Task: estimate the PBE0-D3(BJ) on r2SCAN+rVV10 geometries result for the reaction Si-O + HBr → Si-Br + H-O of one molecule with one Si-O bond in amorphous SiO$_{2}$ containing one OH for every six silicon atoms (simulated as Si$_{36}$O$_{75}$H$_{6}$) (one scissile bond of 1.63 Å selected for a low-lying transition state, with 4 O around the target Si and 2 Si around the leaving O, whose other bond is at 136° to it) (remark: the glass is a bond-switching model).
Answer: theoretical gap of the cell at Γ (before the molecule comes) 8.26 eV, theoretical gap of the cell at Γ (with the molecule beside it, before it reacts) 7.21 eV, theoretical gap of the cell at Γ (at the transition state) 6.29 eV and theoretical gap of the cell at Γ (in the product) 7.36 eV

Q: What does r²SCAN give for a Ga atom (bonded to 4 O; 3.61 Å from the defect) at interstitial H (charge +1; as a hydroxyl; nearest metals Ga at 2.4 Å, Zn at 2.6 Å, Ga at 2.6 Å, Zn at 3.1 Å and Ga at 3.1 Å) in amorphous Ga-Zn oxide (Ga:Zn = 5:1) (remark: such values missed their lab check; a learned potential made the glass; includes a lasting rearrangement of the glass)?
A: The quadrupole coupling C_Q of ⁷¹Ga is 12.9 MHz and the field-gradient asymmetry η is 0.16.